| formula | symmetry | case | functional | remark | result |
|---|---|---|---|---|---|
| MgTiZn2 | P4/mmm | point defect Li(Zn), 1 out of 16 | GGA-PBEsol | - | substitution energy E_sub 0.7 eV |
| K2TlFeO4 | I-4 | - | GGA-PBEsol | not the ground state | heat of formation -1.2 eV atom⁻¹ |